MACE-MPA-0 (machine-learned potential) predicts that monoclinic Mo17O47 (P2/m) has a lowest optical-branch frequency at the BZ center (negative for an imaginary mode) of -163.7 cm-1.
r2SCAN+D3(BJ) gives monoclinic Sb2STe2 (Cm) a volume of 30.2 Å³ per atom.